Compound  Space group  Functional  Result
Hf5Mn4In  P4/mmm, No. 123  r²SCAN  incompressibility 118 GPa
Ca3La4  I4/mmm  r²SCAN  shear modulus 12.0 GPa; modulus of elasticity 30.1 GPa; Poisson's ratio (μ) 0.25; calculated density 3.95 g/cm3; hydrostatic bulk modulus 20.3 GPa; Ranganathan–Ostoja-Starzewski anisotropy index 1.7